DFT results

r2SCAN+rVV10 run on Cd₃Te₂S [P3m1] finished: n(S 3p) per atom summed over filled states = 5.2, occupied S 3p band center relative to the valence band maximum = -2.85 eV
r²SCAN run on BiSn₃Nb₁₂ [Pmmm] finished: n(Nb 4d) per atom summed over filled states = 4.3, occupied Nb 4d band centre relative to EF = -1.73 eV, n(Sn 5s) per atom summed over filled states = 1.2, occupied Sn 5s band centre relative to EF = -8.27 eV, n(Sn 5p) per atom summed over filled states = 2.8, occupied Sn 5p band centre relative to EF = -3.11 eV
r²SCAN run on benitoite (TiBaSi₃O₉) finished: n(Ba 5p) per atom summed over filled states = 5.9, occupied Ba 5p band center relative to the valence band maximum = -10.46 eV, n(Ti 3d) per atom summed over filled states = 1.9, occupied Ti 3d band center relative to the valence band maximum = -3.42 eV, n(Si 3p) per atom summed over filled states = 0.9, occupied Si 3p band center relative to the valence band maximum = -4.49 eV
r2SCAN+rVV10 run on Na5TlSe4 [P21/m] finished: n(Tl 6s) per atom summed over filled states = 1.2, occupied Tl 6s band center relative to the valence band maximum = -6.02 eV, n(Tl 6p) per atom summed over filled states = 1.6, n(Se 4p) per atom summed over filled states = 5.0, occupied Se 4p band center relative to the valence band maximum = -1.23 eV
r2SCAN+rVV10 run on KH₂F₄ [P1̄] finished: n(K 3p) per atom summed over filled states = 6.0, occupied K 3p band center relative to the valence band maximum = -8.50 eV, n(H 1s) per atom summed over filled states = 0.3, occupied H 1s band center relative to the valence band maximum = -4.81 eV, n(F 2p) per atom summed over filled states = 5.5, occupied F 2p band center relative to the valence band maximum = -1.34 eV
r²SCAN run on In₃Pd₁₂Ge [P4/mmm] finished: n(Pd 4d) per atom summed over filled states = 9.3, occupied Pd 4d band centre relative to EF = -2.55 eV, n(In 5s) per atom summed over filled states = 1.1, occupied In 5s band centre relative to EF = -5.96 eV, n(In 5p) per atom summed over filled states = 1.9, occupied In 5p band centre relative to EF = -3.62 eV
r²SCAN run on AlRh₅Ca₂Si₂ [P4/mbm] finished: n(Rh 4d) per atom summed over filled states = 8.6, occupied Rh 4d band centre relative to EF = -2.80 eV, n(Al 3p) per atom summed over filled states = 2.2, occupied Al 3p band centre relative to EF = -3.15 eV, n(Si 3p) per atom summed over filled states = 2.8, occupied Si 3p band centre relative to EF = -4.35 eV
r2SCAN+rVV10 run on InKTe₂ [I4/mcm] finished: n(K 3p) per atom summed over filled states = 6.0, occupied K 3p band center relative to the valence band maximum = -13.78 eV, n(In 5s) per atom summed over filled states = 1.1, occupied In 5s band center relative to the valence band maximum = -5.43 eV, n(In 5p) per atom summed over filled states = 1.7, n(Te 5s) per atom summed over filled states = 1.7
r²SCAN run on AgPd₈Sb₂ [Immm] finished: n(Pd 4d) per atom summed over filled states = 9.4, occupied Pd 4d band centre relative to EF = -2.75 eV, n(Ag 4d) per atom summed over filled states = 9.8, occupied Ag 4d band centre relative to EF = -4.25 eV, n(Sb 5s) per atom summed over filled states = 1.5, occupied Sb 5s band centre relative to EF = -10.38 eV
r2SCAN+rVV10 run on VSbF₁₀ [P1̄] finished: n(F 2p) per atom summed over filled states = 5.5, occupied F 2p band center relative to the valence band maximum = -1.89 eV
r²SCAN run on Y2AuSe [Cmcm] finished: n(Y 4d) per atom summed over filled states = 2.1, occupied Y 4d band centre relative to EF = -2.86 eV, n(Au 5d) per atom summed over filled states = 9.5, occupied Au 5d band centre relative to EF = -5.12 eV, n(Se 4p) per atom summed over filled states = 4.7, occupied Se 4p band centre relative to EF = -4.83 eV
r²SCAN run on RuNa₆F₁₂ [P1̄] finished: n(Ru 4d) per atom summed over filled states = 5.2, occupied Ru 4d band center relative to the valence band maximum = -5.06 eV, n(F 2p) per atom summed over filled states = 5.6, occupied F 2p band center relative to the valence band maximum = -2.34 eV